{"formula": "Al₅Cd", "sg": "Pmma", "xc": "GGA-PBEsol", "calculated band gap [eV]": 0.00}
{"formula": "Sb₃AsBi₁₂", "sg": "R3m", "xc": "r2SCAN+rVV10", "calculated band gap [eV]": 0.00}
{"formula": "NaP₃O₈", "sg": "C2/m", "case": "-3% uniaxial strain parallel to [001]", "xc": "GLLB-SC", "calculated band gap [eV]": 8.14}
{"formula": "CdI2-type hafnium diselenide", "case": "-1.5% uniaxial strain parallel to [0001]", "experiment": "HfSe2 (P-3m1): band gap = 1.13 eV (n-type)", "xc": "MN12-SX", "calculated band gap [eV]": 1.33}
{"formula": "SiGe", "sg": "Pnnm", "experiment": "Si0.5Ge0.5 (alloy, amorphous): optical gap = 1.45 eV (film, hydrogenated a-Si,Ge:H, about 50 at.% Ge, glow discharge, Tauc plot)", "xc": "r2SCANh", "calculated band gap [eV]": 1.14}
{"formula": "P8Se11S", "sg": "P1", "xc": "r2SCANh", "calculated band gap [eV]": 2.56}
{"formula": "Na₂SrSnSe₄", "sg": "I-42m", "xc": "GW (G₀W₀@HSE06)", "calculated band gap [eV]": 3.51}
{"formula": "In5Ga3Se7S", "sg": "P3m1", "xc": "PBEsol+D3(BJ)", "calculated band gap [eV]": 0.50}
{"formula": "D019 Ti₃Sn", "sg": "P6₃/mmc", "case": "(0001)-plane biaxial strain: -2%", "xc": "GGA-PBEsol", "calculated band gap [eV]": 0.00}
{"formula": "PbTaNO₂", "sg": "P4/mmm", "case": "cell parameters taken from BaTaNO₂", "xc": "HSE06@PBE", "calculated band gap [eV]": 1.58}
{"formula": "SC16 GaAs", "sg": "Pa-3", "case": "-1% uniaxial strain along [110]", "experiment": "unstrained GaAs (sphalerite, F-43m): band gap = 1.43 eV (at Γ)", "xc": "HISS", "calculated band gap [eV]": 0.30}
{"formula": "Cu2CdGeSe2Te2", "sg": "C2", "case": "-2.4% biaxial strain in the (010) plane, other dimensions held", "xc": "HSE", "calculated band gap [eV]": 0.94}
{"formula": "Mg3LuSc2N3O3", "sg": "C2/m", "xc": "HISS", "calculated band gap [eV]": 2.55}
{"formula": "Pb₃ZnSSe₃", "sg": "Amm2", "case": "at a pressure of 1.5 GPa", "xc": "HSE", "calculated band gap [eV]": 0.75}
{"formula": "Hf₅TiRh₈In₂", "sg": "P2/m", "case": "(100)-plane biaxial strain: +1.2%", "xc": "HSE", "calculated band gap [eV]": 0.00}
{"formula": "VRuCoSi₃", "sg": "Pmm2", "xc": "OFR2", "calculated band gap [eV]": 0.00}